{"formula": "aminated monoclinic HfO2(001) (bridging NH2: 3.8 nm⁻², bridging OH: 3.8 nm⁻²)", "case": "surface Hf atom (bonded to 6 O, and to O of the adsorbate; 1.6 Å below the adsorbate-free surface's top heavy atom) beside reacted acetic acid (split into C2H3O2 (on Hf) and H (on N)), coverage 0.95 × 10¹⁴ cm⁻²", "xc": "PBEsol ΔSCF on r2SCAN+rVV10 geometries", "remark": "its lab check passed, but had no case like this; the surface is metastable, as it has a lower form; other products may be lower; less sure for a transition metal in a compound", "XPS chemical shift of Hf 4f7/2 from the substrate component [eV]": 0.14}
{"formula": "clean Ir(111)", "case": "Hf atom (bonded to 3 N and 5 C) of intact adsorbed HfCp(NMe2)3, coverage 0.98 × 10¹⁴ cm⁻²", "xc": "r2SCAN ΔSCF on r2SCAN+rVV10 geometries", "remark": "not checked against measurements; less sure for a transition metal in a compound", "core-level Hf 4f7/2 binding-energy shift (relative to Hf bonded to 3 N and 5 C in gaseous HfCp(NMe2)3, after adding the adsorbate-free surface's work function) [eV]": 1.10, "initial-state part of the Hf 4f7/2 shift (relative to Hf bonded to 3 N and 5 C in gaseous HfCp(NMe2)3, after adding the adsorbate-free surface's work function) [eV]": 3.33, "final-state (screening) part of the Hf 4f7/2 shift (relative to Hf bonded to 3 N and 5 C in gaseous HfCp(NMe2)3, after adding the adsorbate-free surface's work function) [eV]": -2.23}
{"formula": "low-cristobalite SiO2 (101) facet terminated by single silanols at 4.9/nm²", "case": "Hf atom (in Cl3GaHHfO2; bonded to O and 3 Cl, and to O of the surface) of the adsorbed product of the step Ga-O-H* + HfCl4 → Ga-O-HfCl3* + HCl (earlier: GaMe3 binds at O-H and loses Me as CH4, then H2O replaces the grafted group's Me with OH, releasing CH4 (twice)), coverage 0.61 × 10¹⁴ cm⁻²", "xc": "HSE06 ΔSCF on r2SCAN+rVV10 geometries", "remark": "not checked against measurements; the product may have lower forms; less sure for a transition metal in a compound", "E_B(Hf 4f7/2) − E_B(Hf 4f7/2 of Hf bonded to 4 Cl in gas-phase HfCl4) [eV]": -1.63}
{"formula": "clean Cu(111)", "case": "Hf atom (bonded to 4 O, and to 2 Cu of the surface) of intact adsorbed Hf(OMe)4, coverage 1.14 × 10¹⁴ cm⁻²", "xc": "PBEsol ΔSCF on r2SCAN+rVV10 geometries", "remark": "not checked against measurements; less sure for a transition metal in a compound", "core-level Hf 4f7/2 binding-energy shift (relative to Hf bonded to 4 O in gaseous Hf(OMe)4, after adding the adsorbate-free surface's work function) [eV]": -0.73}
{"formula": "clean Ru(0001)", "case": "Hf atom (in C13H17HfO; bonded to O and 10 C, and to 2 Ru of the surface) of reacted Hf(MeCp)2Me(OMe) (split into C13H17HfO (on Ru) and CH3 (on Ru)), coverage 0.63 × 10¹⁴ cm⁻²", "xc": "RPBE ΔSCF on r2SCAN+rVV10 geometries", "remark": "not checked against measurements; other products may be lower; less sure for a transition metal in a compound", "core-level Hf 4f7/2 binding-energy shift (relative to Hf bonded to O and 11 C in gaseous Hf(MeCp)2Me(OMe), after adding the adsorbate-free surface's work function) [eV]": -0.10}
{"formula": "bare InP(110)", "case": "Hf atom (in Cl3Hf; bonded to 3 Cl, and to P of the surface) of the adsorbed product of the step HfCl4 → HfCl3* + Cl*, coverage 0.68 per nm²", "xc": "PBEsol ΔSCF on r2SCAN+rVV10 geometries", "remark": "not checked against measurements; the product may have lower forms; less sure, as electrons probably drifted into a level that the hole pulls down; less sure for a transition metal in a compound", "E_B(Hf 4f7/2) − E_B(Hf 4f7/2 of Hf bonded to 4 Cl in gas-phase HfCl4) [eV]": -2.18}
{"formula": "hydroxylated α-Al2O3(0001) termination with 15.3 μ-OH/nm²", "case": "Hf atom (bonded to 4 O, and to O of the surface) of intact adsorbed Hf(OiPr)4, coverage 0.73 × 10¹⁴ cm⁻²", "xc": "PBEsol ΔSCF on r2SCAN+rVV10 geometries", "remark": "not checked against measurements; less sure for a transition metal in a compound", "core-level Hf 4f7/2 binding-energy shift (relative to Hf bonded to 4 O in gaseous Hf(OiPr)4) [eV]": -0.49}
{"formula": "Mo(110), with half a layer of O in threefold hollows (2×1)", "case": "Hf atom (in C9H17HfN2; bonded to 2 N and 5 C, and to 2 O of the surface) of reacted HfCp(NMe2)3 (split into C9H17HfN2 (on Mo and O) and C2H6N (on Mo)), coverage 0.89 per nm²", "xc": "r2SCAN ΔSCF on r2SCAN+rVV10 geometries", "remark": "not checked against measurements; other products may be lower; less sure for a transition metal in a compound", "core-level Hf 4f7/2 binding-energy shift (relative to Hf bonded to 3 N and 5 C in gaseous HfCp(NMe2)3, after adding the adsorbate-free surface's work function) [eV]": 0.66, "initial-state part of the Hf 4f7/2 shift (relative to Hf bonded to 3 N and 5 C in gaseous HfCp(NMe2)3, after adding the adsorbate-free surface's work function) [eV]": 2.51, "final-state (screening) part of the Hf 4f7/2 shift (relative to Hf bonded to 3 N and 5 C in gaseous HfCp(NMe2)3, after adding the adsorbate-free surface's work function) [eV]": -1.85}